formula; symmetry; system; method; remark; conduction-band effective mass [m₀]
Ge₃Si₃N₈; Cc; +1.5% biaxial strain parallel to (001); PBE; -; 0.36
KBiHf2O6; Amm2; -; SCAN; -; 1.13
AgSbCl4; C2/m; +2% biaxial strain in the (100) plane; PBE+D3(BJ); doubtful; 0.80
wurtzite-derived MgGeN₂; -; +3% uniaxial deformation along [010]; GLLB-SC; -; 0.28
SnSi₃O₈; Cmmm; at the lattice parameters of SnGe₃O₈; GLLB-SC; -; 0.30
CdZnGe₂O₆; R3; -; PW91; -; 0.21
BaNiF4; Cmc21; +1.5% uniaxial strain along [100], other dimensions held; LAK; doubtful; 1.92
sodium bismuth oxide NaBiO₂; C2/c; +0.75% uniaxial deformation along [001]; PBE+D4; -; 0.36
In₂GaP₂As; P3m1; -; PBE; doubtful: the gap is so narrow that the bands may be inverted; 0.02
Mo4Se5Te3; P3m1; -; PBE; doubtful: the gap is so narrow that the bands may be inverted; 0.62
SnSiO4; Ima2; -; PBE; -; 0.73
SnGeN₂; Ima2; -0.5% biaxial strain parallel to (001); PBE; doubtful: the differences between the cells may be largely numerical noise or rounding; 0.26
indium gallium aluminum nitride In₂GaAlN₄; Pm; -; rSCAN; -; 0.14
Cd4SeTe3; P3m1; -; PBEsol; -; 0.05
GeSi₁₁; Cm; at the lattice parameters of SnSi₁₁; PBE; doubtful; 0.28
KLiTa2O6; R3; +2.4% biaxial strain in the (0001) plane; rev-vdW-DF2; -; 0.72